trigonal S3SeSnTi [P3m1, #156] / r²SCAN+D3(BJ) / cell parameter a: 3.583 Å / c-axis lattice parameter: 23.80 Å
r-Al2Ti, Ag-for-Al substitution (next to 8 Al and 4 Ti), on 1 of 16 sublattice sites / r²SCAN / cell parameter a: 3.950 Å / c-axis lattice parameter: 24.28 Å / average nearest-neighbor distance at the 12-coordinate dopant site: 2.824 Å / lattice volume change on a per-atom basis: 0.511 %
wolframite-type nickel(II) molybdate, Cu-for-Ni substitution, on 1 of 4 sublattice sites / r²SCAN (remark: not the ground state) / cell parameter a: 4.583 Å / unit-cell parameter b: 5.694 Å / c-axis lattice parameter: 4.847 Å / average nearest-neighbor distance at the 6-coordinate dopant site: 2.058 Å / lattice volume change on a per-atom basis: 0.517 %
trigonal GeS3Se5Sn3 [P3m1, #156], Cr-for-Sn substitution (site 2 of 3), on 1 of 12 sublattice sites / r²SCAN+rVV10 / cell parameter a: 3.692 Å / c-axis lattice parameter: 24.27 Å / average nearest-neighbor distance at the 6-coordinate dopant site: 2.499 Å / lattice volume change on a per-atom basis: -1.466 %
rhombohedral Al4Cu2Fe [R-3m, #166] / r²SCAN / cell parameter a: 4.080 Å / c-axis lattice parameter: 19.74 Å / density: 5.094 g/cc / mean nearest-neighbour distance: 2.444 Å / shortest interatomic distance: 2.427 Å
CoPd, (10-10) film, about 9 Å thick ({211} on the underlying cubic axes) / GGA-PBEsol / cell parameter a: 2.634 Å / unit-cell parameter b: 12.70 Å / mean nearest-neighbour distance: 2.475 Å / thickness d from the bottommost to the topmost atom: 8.415 Å
tetragonal AlNiPPd4 [P4/mmm, #123], Cu-for-Pd substitution, on 1 of 16 sublattice sites / r²SCAN / cell parameter a: 3.874 Å / c-axis lattice parameter: 6.505 Å / average nearest-neighbor distance at the 11-coordinate dopant site: 2.623 Å / lattice volume change on a per-atom basis: -0.620 %
Rb2NbCl4Br2 [I4/mmm] / r²SCAN / cell parameter a: 7.219 Å / c-axis lattice parameter: 10.35 Å / density: 3.482 g/cc / mean nearest-neighbour distance: 2.716 Å / mean bond length at the Rb site for 12-fold coordination: 3.628 Å
trigonal Mg6Pd2Zn [P-3m1, #164], Cd-for-Mg substitution (next to 3 Mg, 3 Pd and 1 Zn), on 1 of 24 sublattice sites / r²SCAN / cell parameter a: 4.625 Å / c-axis lattice parameter: 8.625 Å / average nearest-neighbor distance at the 7-coordinate dopant site: 2.821 Å / lattice volume change on a per-atom basis: 0.031 %
monoclinic CoSi2Ta2 [C2/m, #12] / r²SCAN / cell parameter a: 9.606 Å / unit-cell parameter b: 3.659 Å / c-axis lattice parameter: 9.023 Å / density: 11.40 g/cc / mean nearest-neighbour distance: 2.366 Å / ∠(a, c) of the conventional cell: 118.8 degrees
nickel disilicide, (311) thin film, ~15 Å thick / GGA-PBEsol / cell parameter a: 3.810 Å / unit-cell parameter b: 12.64 Å / mean nearest-neighbour distance: 2.292 Å / thickness d from the bottommost to the topmost atom: 13.61 Å
tetragonal CuF4Sr [I4/mcm, #140], O-for-F substitution, on 1 of 16 sublattice sites / r²SCAN / cell parameter a: 5.623 Å / c-axis lattice parameter: 10.61 Å / mean distance between the dopant and the closest atom: 1.845 Å / lattice volume change on a per-atom basis: -1.128 %
Ti4RuNi3 [P4/mmm], Co substituting for Ru, 1 in 4 / r²SCAN / cell parameter a: 4.258 Å / c-axis lattice parameter: 5.971 Å / average nearest-neighbor distance at the 8-coordinate dopant site: 2.548 Å / lattice volume change on a per-atom basis: -0.777 %
tetragonal MgPt5Sn [P4/mmm, #123] / r²SCAN / cell parameter a: 3.923 Å / c-axis lattice parameter: 7.745 Å
orthorhombic AlB2InP4 [Pmm2, #25], Zn-for-In substitution, on 1 of 4 sublattice sites / r²SCAN / cell parameter a: 3.473 Å / unit-cell parameter b: 7.034 Å / c-axis lattice parameter: 5.390 Å / average nearest-neighbor distance at the 4-coordinate dopant site: 2.332 Å / lattice volume change on a per-atom basis: -2.276 %
trigonal Ga3RhSc3Si2 [P31m, #157], Zr-for-Sc substitution, on 1 of 9 sublattice sites / r²SCAN / cell parameter a: 6.579 Å / c-axis lattice parameter: 4.025 Å / average nearest-neighbor distance at the 15-coordinate dopant site: 3.083 Å / lattice volume change on a per-atom basis: -0.067 %
LaNiSi2, (11-20) film, about 8 Å thick (on the ordered crystal's own axes) / GGA-PBEsol / cell parameter a: 5.834 Å / unit-cell parameter b: 6.767 Å / mean nearest-neighbour distance: 2.478 Å / thickness d from the bottommost to the topmost atom: 5.943 Å
WNi4 [C2/m] / r²SCAN / cell parameter a: 4.417 Å / unit-cell parameter b: 2.647 Å / c-axis lattice parameter: 10.29 Å / density: 11.65 g/cc / mean nearest-neighbour distance: 2.482 Å / mean bond length at the W site for 12-fold coordination: 2.619 Å
Ni4GeSi3 [Cmc21], Al substituting for Si (next to 6 Ni and 2 Si), 8.33% Al / r²SCAN / cell parameter a: 6.681 Å / unit-cell parameter b: 11.33 Å / c-axis lattice parameter: 5.202 Å / average nearest-neighbor distance at the 8-coordinate dopant site: 2.507 Å / lattice volume change on a per-atom basis: 0.468 %
α-lanthanum metaborate, S-for-O substitution (site 1 of 3), on 1 of 36 sublattice sites / HSE / cell parameter a: 10.17 Å / unit-cell parameter b: 8.194 Å / c-axis lattice parameter: 6.704 Å / average nearest-neighbor distance at the 2-coordinate dopant site: 1.868 Å / lattice volume change on a per-atom basis: 3.324 %
LiSr2CuO4 [P4/mmm], Mg substituting for Li, 1 in 4 / r²SCAN / cell parameter a: 5.555 Å / c-axis lattice parameter: 3.422 Å / average nearest-neighbor distance at the 4-coordinate dopant site: 1.995 Å / lattice volume change on a per-atom basis: 0.791 %
rhombohedral Ca2PtRh3 [R-3m, #166], Ag-for-Rh substitution, on 1 of 12 sublattice sites / r²SCAN / cell parameter a: 5.322 Å / c-axis lattice parameter: 13.20 Å / average nearest-neighbor distance at the 6-coordinate dopant site: 2.728 Å / lattice volume change on a per-atom basis: 1.125 %
trigonal Bi2Sr6Zn [P31m, #157] / r²SCAN / cell parameter a: 8.904 Å / c-axis lattice parameter: 5.088 Å
HfSe8Ti2V, P-for-Se substitution (next to 1 Hf and 2 Ti) in a sheet, on 1 of 16 sublattice sites / r²SCAN / cell parameter a: 6.166 Å / unit-cell parameter b: 7.142 Å / thickness d from the bottommost to the topmost atom: 3.128 Å / average nearest-neighbor distance at the 3-coordinate dopant site: 2.450 Å / per-atom area change ΔA/A0: -0.792 %